First-principles data

MACE-MPA-0 (machine-learned potential) run on Sr₂AlBiO₆ in Fm3̄m, No. 225 finished: average volume per atom = 13.2 Å³ per atom